DFT results

formula, case, functional, remark, enthalpy at 298 K relative to the separated reactants [kJ/mol]
gas-phase adduct of Nb(CH₃)₃Cl₂ with SiH₃N(CH₃)₂ preceding ligand exchange to Nb(N(CH₃)₂)(CH₃)₂Cl₂ and SiH₃CH₃, S = 0, ωB97M-V//ωB97X-D3(BJ), not checked against measurements, -16.8
an intermediate of the gas-phase ligand exchange YCl3 + AlH(CH3)2 → YHCl2 + Al(CH3)2Cl, "singlet, with both the old and the new bonds", ωB97M-V//ωB97X-D3(BJ), not checked against measurements, -152.1
reactant complex of the gas-phase addition WOF4 + SiH3N(CH3)2 → W(N(CH3)2)(SiH3O)F4, S = 0, PW6B95-D3(BJ)//ωB97X-D3(BJ), not checked against measurements, -59.3
the reactant complex of the gas-phase protolysis Hf(N(CH3)2)4 + N2H4 → Hf(N(CH3)2)3(NH2NH) + HN(CH3)2, singlet, r²SCAN-D4//ωB97X-D3(BJ), not checked against measurements, -54.8
pre-reaction complex of the gas-phase protonolysis AlH(CH₃)₂ + CH₃CH(CH₃)OH → AlH(CH₃CH(CH₃)O)(CH₃) + CH₄, S = 0, ωB97M-V//ωB97X-D3(BJ), not checked against measurements, -89.4
gas-phase pre-insertion complex of RhCl₃ and SiHCl leading to Rh(SiHCl₂)Cl₂, S = 0, PW6B95-D3(BJ)//ωB97X-D3(BJ), not checked against measurements; a ground state's spin is unsure, -116.2
gas-phase adduct of W(OH)Cl₄ with H₂O preceding protonolysis to W(OH)₂Cl₃ and HCl, 2S+1 = 2, PBE0-D3(BJ)//ωB97X-D3(BJ), not checked against measurements; strong spin-orbit coupling is left out, -61.6
pre-reactive complex of the abstraction Hf(CH₃O)₄ + OH → Hf(CH₃O)₃(HCHO) + H₂O in the gas phase, 2S+1 = 2, PW6B95-D3(BJ)//ωB97X-D3(BJ), not checked against measurements, -93.4
reactant complex of the gas-phase reaction MoH2Cp2 + Si(OCH3)(OSiH3)3 → MoH(OSi(OSiH3)3)Cp2 + CH4, singlet; second reactant: a molecular model of a methoxy group; surface modeled: silica, ωB97M-V//ωB97X-D3(BJ), not checked against measurements, -32.3
intermediate structure of the gas-phase ligand exchange VCl₄ + Al(N(CH₃)₂)3 ⟶ V(N(CH₃)₂)Cl₃ + Al(N(CH₃)₂)2Cl, "doublet, with both the old and the new bonds, off the path", r²SCAN-D4//ωB97X-D3(BJ), not checked against measurements, -136.8
"product complex (PC) for Ta(CH₃O)₅ + HI → Ta(CH₃O)₄I + CH₃OH (protolysis, gas phase)", S = 0, PW6B95-D3(BJ)//ωB97X-D3(BJ), not checked against measurements, -95.4
the product complex of the gas-phase silylation Sc(N(CH3)2)3 + Si2H6 → Sc(N(CH3)2)2(SiH3) + SiH3N(CH3)2, singlet, ωB97M-V//ωB97X-D3(BJ), not checked against measurements, -84.6
an intermediate of the gas-phase ligand exchange MoCl5 + Al(N(CH3)2)3 → Mo(N(CH3)2)Cl4 + Al(N(CH3)2)2Cl, "doublet, with both the old and the new bonds", PBE0-D3(BJ)//ωB97X-D3(BJ) (ωB97X-V for some structures), not checked against measurements, -151.4
product complex (PC) of the gas-phase protolysis reaction Nb(N(CH₃)₂)5 + N₂H₄ → Nb(N(CH₃)₂)4(NH₂NH) + HN(CH₃)₂, S = 0, PBE0-D3(BJ)//ωB97X-D3(BJ), not checked against measurements, -43.2
"reactant complex (RC) for MoF₅ + HN(CH₃)₂ → Mo(N(CH₃)₂)F₄ + HF (protolysis, gas phase)", 2S+1 = 2, r²SCAN-D4//ωB97X-D3(BJ), not checked against measurements, -152.6
reactant complex of the gas-phase protolysis Ru(Me-amd)2(CO)2 + HCOOH → Ru(Me-amd)(HCOO)(CO)2 + HMe-amd, "singlet; HMe-amd: N,N'-dimethylacetamidine, Me-amd: N,N'-dimethylacetamidinate", ωB97M-V//ωB97X-D3(BJ), not checked against measurements, -47.8
gas-phase adduct of Ga(C₂H₅)₃ with PH₃ preceding protonolysis to Ga(C₂H₅)₂(PH₂) and C₂H₆, S = 0, r²SCAN-D4//ωB97X-D3(BJ), not checked against measurements, -39.0
intermediate minimum on the potential energy surface for the gas-phase ligand exchange WH₂(O)Cl₂ + BH₃ → WH₃(O)Cl + BH₂Cl, "singlet state, old and new bonds both present", ωB97M-V//ωB97X-D3(BJ), not checked against measurements, -86.8
reactant complex of the gas-phase ligand exchange Ru(acac)2(CO)2 + Al(CH3)3 → Ru(acac)(CH3)(CO)2 + Al(acac)(CH3)2, singlet; acac: acetylacetonate, r²SCAN-D4//ωB97X-D3(BJ), not checked against measurements, -67.0
intermediate minimum on the potential energy surface for the gas-phase ligand exchange ScBr₃ + In(CH₃)₃ → Sc(CH₃)Br₂ + In(CH₃)₂Br, "singlet state, old and new bonds both present", r²SCAN-D4//ωB97X-D3(BJ), not checked against measurements, -136.5
intermediate minimum on the potential energy surface for the gas-phase ligand exchange WBr₅ + TiCl₄ → WBr₄Cl + TiBrCl₃, doublet intermediate bearing both the old and the new bond, PW6B95-D3(BJ)//ωB97X-D3(BJ), not checked against measurements; strong spin-orbit coupling is left out, -44.1
intermediate minimum on the potential energy surface for the gas-phase ligand exchange InF₃ + SnCl₄ → InClF₂ + SnCl₃F, "singlet state, old and new bonds both present", PBE0-D3(BJ)//ωB97X-D3(BJ), not checked against measurements, -86.3
intermediate of the gas-phase reaction Ru(C2H5)Cp(CO)2 + Si(OH)(CH3)(OSiH3)2 → Ru(OSi(CH3)(OSiH3)2)Cp(CO)2 + C2H6, "singlet, in which the incoming O or N is bound to a CO's carbon, off the path; second reactant: a molecular model of a silanol beside a methyl; surface modeled: a low-k organosilicate", ωB97M-V//ωB97X-D3(BJ), not checked against measurements, 38.6
"reactant complex (RC) for AlH(CH₃)₂ + CH₃CH(CH₃)OH → Al(CH₃CH(CH₃)O)(CH₃)₂ + H₂ (protolysis, gas phase)", S = 0, PW6B95-D3(BJ)//ωB97X-D3(BJ), not checked against measurements, -87.6
entrance complex for the Co(PF₃)₄ + HCl abstraction channel of the gas-phase Cl + CoH(PF₃)₄ reaction, 2S+1 = 2, PBE0-D3(BJ)//ωB97X-D3(BJ), not checked against measurements, -160.6
the reactant complex of the gas-phase protolysis VCl4 + (CH3)2NNH2 → V(CH3N(CH3)NH)Cl3 + HCl, doublet, ωB97M-V//ωB97X-D3(BJ), not checked against measurements, -76.9
post-abstraction complex for Zn(C₂H₅)₂ + O → Zn(C₂H₄)(C₂H₅) + OH (gas phase), triplet state, PBE0-D3(BJ)//ωB97X-D3(BJ), not checked against measurements, -209.8
encounter complex for gas-phase conversion of InHF₂ and BH₃ into InH₂F and BH₂F by ligand exchange, S = 0, PW6B95-D3(BJ)//ωB97X-D3(BJ), not checked against measurements, -93.3
the reactant complex of the gas-phase protolysis Ta(CH3O)(CH3)3Cl + CH3OH → Ta(CH3O)2(CH3)3 + HCl, singlet, r²SCAN-D4//ωB97X-D3(BJ), not checked against measurements, -26.2
gas-phase adduct of Hf(OH)₂Cl₂ with H₂O preceding protonolysis to Hf(OH)₃Cl and HCl, S = 0, r²SCAN-D4//ωB97X-D3(BJ), not checked against measurements, -63.2
reactant complex of the gas-phase reaction MoH2Cp2 + SiF(OH)(OSiH3)2 → MoH(OSiF(OSiH3)2)Cp2 + H2, singlet; second reactant: a molecular model of a silanol beside a fluoride; surface modeled: silica, ωB97M-V//ωB97X-D3(BJ), not checked against measurements, -49.4
encounter complex for gas-phase conversion of RuHCl(CO)₃ and SiH₄ into RuH₂(CO)₃ and SiH₃Cl by ligand exchange, S = 0, ωB97M-V//ωB97X-D3(BJ), not checked against measurements, -49.1